First-principles data

Calculations on the Σ89 (994)[1-10] symmetric tilt grain boundary in bcc Ta with DFT (r2SCAN) (remark: not checked against measurements; may depend on the cell's size) yield a work of separation into two free surfaces of 4.34 J m-2.

Calculations on the C49 ZrSi2(001)/F/C49 ZrSi2(001) junction with 7.3 F atoms/nm² (stack given from the bottom upwards, close-packed rows aligned) with DFT-PBEsol (remark: the same calculation in r2SCAN missed its lab check; an idealized interface; the parted faces rebuild; a lower structure may exist) yield a work of separation at the weakest cut of 1.10 J m-2.

Calculations on the Σ3 (22-1)/(001)[1-10] asymmetric tilt GB in B1-TaC with DFT (r2SCAN) (remark: not checked against measurements; may not be converged) yield a work of separation into two free surfaces of 3.37 J m-2.

With RPBE, we obtain for the Σ65 (970)[001] symmetric tilt grain boundary in bcc W (remark: not checked against measurements) a work of separation into two free surfaces of 4.79 J m-2.

With DFT-PBEsol, we obtain for the (30-35) twin boundary in WC-type TaN (remark: not checked against measurements; a lower structure may exist) a work of separation into two free surfaces of 4.70 J m-2.

With DFT (r2SCAN), we obtain for the Σ61 (954)[-111] symmetric tilt grain boundary in fcc Al (remark: not checked against measurements) a work of separation into two free surfaces of 1.54 J m-2.

With DFT (r2SCAN), we obtain for the Σ37 (610)[001] symmetric tilt grain boundary in fcc Ag (remark: not checked against measurements) a work of separation into two free surfaces of 1.59 J m-2.

With RPBE, we obtain for a twin boundary on the (40-41) plane of WC-structure WC (remark: not checked against measurements; a lower structure may exist) a work of separation into two free surfaces of 3.96 J m-2.

With DFT-PBEsol, we obtain for the Σ61 (954)[-111] symmetric tilt grain boundary in fcc Ir (remark: not checked against measurements) a work of separation into two free surfaces of 4.81 J m-2.

With DFT-PBEsol, we obtain for the Σ = 17 (410)[001] symmetrical tilt boundary in CsCl-type NiAl (remark: not checked against measurements) a work of separation into two free surfaces of 3.74 J m-2.

Calculations on the Σ19 (331)[1-10] symmetric tilt grain boundary in fcc Au with DFT-PBEsol (remark: not checked against measurements) yield a work of separation into two free surfaces of 1.86 J m-2.

With RPBE, we obtain for the D513 Ni2Al3(11-20) / 7.4 Cl atoms per nm² / D513 Ni2Al3(11-20) junction (stack given from the bottom upwards, close-packed rows aligned) (remark: the same calculation in r2SCAN missed its lab check; an idealized interface; a lower structure may exist) a work of separation at the weakest cut of 0.46 J m-2.